Within GGA-PBEsol, orthorhombic GaInS2(1 0 0) (space group Pmn2_1) (5.7 Å film) is found to have a mean distance to the nearest neighbour of 2.303 Å, a distance between the film's outermost nuclei of 4.314 Å and a shortest distance between two atoms of 2.158 Å. The (110) surface of vacancy-ordered double perovskite Cs2PtBr6 (space group Fm-3m) (15.6 Å film) was studied in r²SCAN, where its mean distance to the nearest neighbour equals 2.771 Å, its distance between the film's outermost nuclei equals 14.87 Å and its shortest distance between two atoms equals 2.480 Å. The (110) surface of TiSnSe4 (space group Imma) (10.6 Å film) was studied in GGA-PBE, where its mean distance to the nearest neighbour equals 2.539 Å, its distance between the film's outermost nuclei equals 8.843 Å and its shortest distance between two atoms equals 2.418 Å. Within r²SCAN, trigonal C2HfSi(11-20) (space group P3m1) (10.1 Å film) is found to have a mean distance to the nearest neighbour of 1.908 Å, a distance between the film's outermost nuclei of 8.750 Å and a shortest distance between two atoms of 1.780 Å.